| crystal | space group | method | remark | wavenumber of the lowest-lying optical phonon at the Brillouin zone centre (negative if imaginary) [cm-1] |
|---|---|---|---|---|
| tetragonal BaCaPb | P4/nmm | SevenNet-0 (machine-learned potential) | doubtful: it relaxed to a cell whose proportions differ from the given one's by over 8% | 39.37 |
| Ag2Cu3 | I4/mmm | PET-OMAD-S (machine-learned potential) | - | 90.53 |
| orthorhombic V$_3$W$_3$Cr$_2$ | Immm | DFT (PBEsol) | - | 131.4 |
| monoclinic Ru$_2$CoNiGe$_4$ | Cm | PET-OMat-S (machine-learned potential) | - | 88.46 |
| orthorhombic CaAs$_2$ | Pnma | PET-OMAD-S (machine-learned potential) | - | 45.60 |
| cubic MoCoSi | F$\bar{4}$3m | PET-OMat-S (machine-learned potential) | - | 257.1 |
| tetragonal HfAuAg | P4/mmm | MACE-MPA-0 (machine-learned potential) | - | 66.92 |
| orthorhombic MgHg$_2$Te$_3$ | Cmc2$_1$ | DFT (PBEsol) | - | 20.13 |
| monoclinic Sn$_2$ZrF$_8$ | C2/m | rVV10 | - | 61.76 |
| tetragonal Rb$_2$CdF$_4$ | I4/mmm | PBEsol+D3 | - | 71.34 |
| cubic Sr$_2$AgBi | Fm$\bar{3}$m | MACE-MPA-0 (machine-learned potential) | - | 59.76 |
| BrCl5Rb2Ru | I4mm | DFT (PBEsol) | - | 39.80 |
| Sc3NO3 | P21/m | DFT (PBEsol) | - | 109.4 |
| monoclinic Mg$_4$Co | C2/c | EAM (force field) | doubtful: it relaxed to a cell whose proportions differ from the given one's by over 8% | 31.91 |
| hexagonal NiIn$_6$Bi$_2$ | P$\bar{6}$2m | PET-OMat-S (machine-learned potential) | - | 27.41 |
| orthorhombic Mg$_2$MnGaN$_4$ | Pmn2$_1$ | DFT (PBEsol) | - | 121.1 |